Computed values

r²SCAN+rVV10 predicts that a Cl atom (in ClOV; bonded to V) of the adsorbed product of the step O-H* + O-VOCl2* → (O)2VOCl* + HCl (earlier: VOCl3 binds at O-H and loses Cl as HCl) on a-SiO₂ with OH coverage of 4.1 nm⁻² (surface concentration Γ = 0.69 nm⁻²) (remark: one small patch, and a learned potential made the glass; the surface is metastable, as it has a lower form; the product may have lower forms) has an interatomic distance between bonded Cl and V atoms of 2.14 Å and a vertical position with respect to the top non-H surface atom prior to adsorption of 2.4 Å.